At the isotropic Eliashberg theory in PBEsol level, hexagonal TaMo2S6 [P63/mcm, hexagonal] shows an isotropic Eliashberg T_c of 0.3 K.

According to r²SCAN, the (11-21) surface plane of trigonal bismuth pyrotitanate [P32, trigonal] has a specific surface energy of 0.9 J m⁻².

At the derived from AMSET without the carriers' screening of phonons (r2SCAN's bands fitted to HSE06's, with spin-orbit coupling), and from the phonons' Boltzmann equation (r2SCAN) level, monoclinic Cu2AgSnP7 [P21/m, monoclinic] (temperature: 300) shows a peak n-type ZT at 600 K with the lattice thermal conductivity scaled from 300 K of 1.70.

According to r2SCAN+rVV10, tetragonal Bi2O(SeO3)2 [P42/ncm, tetragonal] has a V/N of 14 Å³ per atom.

According to r2SCAN+rVV10, tetragonal Ta3N4 [I4/mmm, tetragonal] has a calculated electronic band gap of 0.0 eV.

According to PBE0, hexagonal thulium orthoborate [P-62c, hexagonal] (remark: 4f levels left out) has a calculated lowest direct bandgap of 6.59 eV.

At the HSE06 level, monoclinic (NF3)2·HF [C2, monoclinic] shows a calculated electronic band gap of 8.7 eV.

According to r²SCAN, orthorhombic TaOsP [Pnma, orthorhombic] has an E_form of -0.6 eV/atom.